First-principles data

VGeSn(010) surface (Fdd2, no. 43), 6.7 Å film; PBEsol (remark: doubtful); net spin moment: 0.28 μB/atom
Cs₂AgTiF₆ (Fm-3m, no. 225); PBE; net spin moment: 0.10 μB/atom
YMn₆SnSi₃Ge₂ (P-6m2, no. 187); PW91; net spin moment: 0.87 μB/atom
NiAs-type chromium monoantimonide(10-10) surface (P6₃/mmc, no. 194), 6.8 Å film; PBEsol; net spin moment: 1.49 μB/atom
FeCoNi(001) surface (P2/m, no. 10), 12.2 Å film; vdW-DF; net spin moment: 1.69 μB/atom
CrAu₃(111) surface (Pm-3m, no. 221), 7.0 Å film; PBEsol; net spin moment: 1.11 μB/atom
D03 Mg₃Pr; SCAN (remark: not the ground state); net spin moment: 0.64 μB/atom
MgCuO₃(0001) surface (R-3, no. 148), 13.7 Å film; r²SCAN+D3(BJ); net spin moment: 0.20 μB/atom
TiCrN₂ (P4/mmm, no. 123); PBE; net spin moment: 0.62 μB/atom
CoZnTe₂ (R3m, no. 160); PBE; net spin moment: 0.41 μB/atom
B2 iron monoaluminide(110) surface, 6.1 Å film; PBE; net spin moment: 0.85 μB/atom
Cu3Au-type VPt₃(111) surface, 9.0 Å film; LDA; net spin moment: 0.20 μB/atom
NiPt(11-20) surface (R-3m, no. 166), 5.4 Å film; revPBE; net spin moment: 0.61 μB/atom
CdCl2-type cobalt dichloride (R-3m, no. 166), two-dimensional structure, 1 layer; PBEsol0; net spin moment: 1.00 μB/atom
H4NiPdS2O10 (P-1); HSE06; net spin moment: 0.11 μB/atom
LaMnSi (P4/nmm, no. 129); PBEsol; net spin moment: 0.60 μB/atom [measured: saturation moment per atom 0.08 μB (PbFCl type)]